1. β-(AlxIn1−x)2O3 (x = 0.75)/β-Ga2O3 (substrate: β-AlGaO3(010)): a dielectric-dependent hybrid+SOC (remark: this method failed a lab check: barrier for holes) valence band lineup (β-Al1.5In0.5O3 measured from β-Ga2O3) -0.229 eV
2. Cmcm YSi(001) on Fm-3m ErAs(100): r2SCAN+rVV10 work of separation W_sep 1.31 J/m², minimum distance across the interface d_min 2.83 angstrom, contact potential difference Φ(YSi) − Φ(ErAs) -0.79 eV
3. amorphous Ti0.6Nb0.4O2.2 on GaN: DFT (r2SCAN) (remark: a learned potential made the glass) density of the dielectric 3.293 g/cm3, ε_inf (insulator) 4.030
4. crystalline AlW/a-ZrO2 gate stack, with 2 O/nm² at the interface: r2SCAN with HSE06 band edges (remark: a learned potential made the glass; doubtful) barrier height Φ_Bp 4.063 eV
5. La3Si/a-HfO2 gate stack: DFT (r2SCAN) (remark: a learned potential made the glass; this method failed a lab check: effective work function on HfO₂) EWF 3.242 eV
6. hexagonal InGaO3(11-20)/cubic GaAs(110) junction: r2SCAN+rVV10 work of separation W_sep 1.09 J/m², minimum distance across the interface d_min 1.82 angstrom, interface dipole potential -0.91 eV
7. LiF(001)/Ti(0001) interface: r2SCAN+rVV10 (remark: this method failed a lab check: a work of adhesion's change between two substrates) work of separation W_sep 0.47 J/m², W_ad (capped at 2γ_metal) 0.47 J/m², Young contact angle θ_Y 143 degrees
8. InTaO4(010)/Hf(0001) interface: r2SCAN+rVV10 interfacial distance 1.22 angstrom
9. Ag(111) on RhSi(001) (FeSi structure): r2SCAN+rVV10 work of separation W_sep 2.11 J/m², W_ad (capped at 2γ_metal) 2.11 J/m², Young contact angle θ_Y 45 degrees, interfacial distance 2.19 angstrom
10. P41212 SiO2(100) on Fm-3m PbS(100): r2SCAN+rVV10 with HSE06 band edges valence band lineup (SiO2 measured from PbS) -4.26 eV
11. NiGe on Si(110): r2SCAN with HSE06 band edges barrier height Φ_Bn 0.57 eV, barrier height Φ_Bp 0.55 eV
12. tetragonal Sn(100)/trigonal Cs2PtC2(10-10) junction: r2SCAN+rVV10 (remark: this method failed a lab check: work of separation) work of separation W_sep 0.37 J/m²
13. C2/m Hf2Te(001) on P42/ncm AuI(001): r2SCAN+rVV10 minimum distance across the interface d_min 2.80 angstrom, interface dipole potential -1.00 eV
14. cubic HfO2(110)/triclinic HfZrO4(001) [baddeleyite (001)] heterostructure: r2SCAN+rVV10 with HSE06 band edges valence band lineup (HfO2 measured from HfZrO4) 0.17 eV, conduction band lineup (HfO2 measured from HfZrO4) 0.24 eV
15. tetragonal ZnGeAs2(101)/tetragonal ZnSnAs2(101) junction, coincidence cell 2: r2SCAN+rVV10 ideal work of separation 1.60 J/m², closest atomic contact across the interface 2.45 angstrom, interface dipole energy 0.06 eV
16. P-4m2 InGaAs2(112) [zincblende (110)] on P21/c SrBiO3(010): r2SCAN+rVV10 with HSE06 band edges valence band lineup (InGaAs2 measured from SrBiO3) 0.74 eV, conduction band lineup (InGaAs2 measured from SrBiO3) 0.21 eV